crystal  symmetry  case  functional  energy per atom referenced to the Pm-ordered phase with 60% unlike pairs [meV atom⁻¹]
In2Ga3Al3N8  Pm  Pm order with 43% unlike pairs  PET-OMat-S (machine-learned potential)  3.206